DFT results

We ran HSE on the Se_O defect (site 2 of 2) in ScAlO₃ perovskite (1 out of 24) and found that its substitution energy is 7.5 eV.
When the Be_Ga defect in β-GaSe (1 out of 16) is calculated with rMS-RPBEl (remark: doubtful: it includes the strain energy of another functional's geometry), the substitution energy is 0.7 eV.
We ran r²SCAN on the Mg_Si defect in monoclinic Sr₂SiO₄ (1 out of 4) and found that its substitution energy is 7.4 eV.
When the Bi_Zr defect in Y₅Zr₃N₈ [No. 166] (1 out of 6) is calculated with GGA-PBEsol, the substitution energy is 6.1 eV.
When P substituting for S (site 3 of 3) in MgCd3S3Se [Pm] (1 in 12) is calculated with GGA-PBEsol, the substitution energy is 2.6 eV.
When the N_O defect (next to 5 Hf and 1 Zr) in Hf₃ZrO [No. 1] (1 out of 6) is calculated with MACE-MPA-0 (machine-learned potential), the substitution energy is 1.9 eV.
We ran GGA-PBEsol on the Bi_Mg defect in MgC₂ [No. 136] (1 out of 16) and found that its substitution energy is 4.6 eV.
When the Sb_Se defect in Ga₂Se₂Te [No. 109] (1 out of 12) is calculated with MACE-MPA-0 (machine-learned potential), the substitution energy is 1.6 eV.
When Cd substituting for Ag (3-fold site) in Ag4TeO4S [P213] (1 in 16) is calculated with AM05 (remark: doubtful: it includes the strain energy of another functional's geometry), the substitution energy is -0.5 eV.
When the Hf_Ca defect in CaMgSb [No. 139] (1 out of 18) is calculated with HSE (remark: doubtful), the substitution energy is 1.9 eV.
When the Mn_Cr defect in CrPt₆In [No. 123] (1 out of 4) is calculated with r²SCAN, the substitution energy is -0.8 eV.
We ran HSE on the Sn_In defect (next to 2 As and 2 Sb) in In₃Al₃As₄Sb₂ [No. 8] (1 out of 9) (remark: doubtful: it includes the strain energy of another functional's geometry) and found that its substitution energy is 1.3 eV.
We ran PET-OMat-S (machine-learned potential) on the Rh_Co defect (site 1 of 3) in Co₅Ni₃ [No. 65] (1 out of 20) and found that its substitution energy is 0.1 eV.
We ran GGA-PBEsol on P substituting for Se (site 2 of 2) in LaLuCu2O2Se2 [P4mm] (1 in 8) and found that its substitution energy is 0.8 eV.
We ran r²SCAN on the Se_S defect in Ag₂CuSbS₄ [No. 121] (1 out of 16) and found that its substitution energy is 0.1 eV.
We ran GGA-PBEsol on the Ge_Ga defect (site 5 of 6) in InGa₆P₂As₅ [No. 44] (1 out of 12) and found that its substitution energy is 1.3 eV.
We ran GGA-PBEsol on the Cr_Mn defect in MnFePt₃Ni₃ [No. 115] (1 out of 4) and found that its substitution energy is 0.4 eV.
We ran GAM on the As_O defect (site 1 of 5) in CaGe₂O₅ [No. 2] (1 out of 20) (remark: doubtful: it includes the strain energy of another functional's geometry) and found that its substitution energy is 6.3 eV.
When the Bi_Sn defect in CoB₂SnO₆ [No. 148] (1 out of 4) is calculated with r²SCAN, the substitution energy is 2.4 eV.
When the C_Be defect in B3 BeS (1 out of 27) is calculated with WC (remark: doubtful: it includes the strain energy of another functional's geometry), the substitution energy is 7.0 eV.
We ran PET-OMAD-S (machine-learned potential) on the Zn_Cu defect (site 1 of 2) in Cu₃BiSe₄ [No. 31] (1 out of 12) and found that its substitution energy is -0.8 eV.
We ran GGA-PBEsol on the Hf_Ta defect (site 1 of 2) in Ta₄Mo₃ [No. 166] (1 out of 16) and found that its substitution energy is 0.5 eV.
We ran OFR2 on the Mg_Ge defect in Hf₃Ge₂ [No. 127] (1 out of 12) (remark: doubtful: it includes the strain energy of another functional's geometry) and found that its substitution energy is 2.8 eV.
When the C_N defect (site 2 of 4) in InGa₃Al₂N₆ [No. 25] (1 out of 12) is calculated with r2SCAN+rVV10 (remark: doubtful: it includes the strain energy of another functional's geometry), the substitution energy is 4.1 eV.